InAgAu₄La₂ [R3̄m]; PBE (remark: doubtful: it relaxed to a cell whose proportions differ from the given one's by over 8%; without LO-TO splitting); ω_max(Γ) 134 cm⁻¹
Al₃Ga₂P₄As [Imm2]; MACE-MPA-0 (machine-learned potential) (remark: without LO-TO splitting); ω_max(Γ) 434 cm⁻¹
AlAuS₂ [P3̄m1]; MACE-MPA-0 (machine-learned potential) (remark: without LO-TO splitting); ω_max(Γ) 347 cm⁻¹
Mg2Zn2S3Se [P3m1]; PBE (remark: without LO-TO splitting); ω_max(Γ) 384 cm⁻¹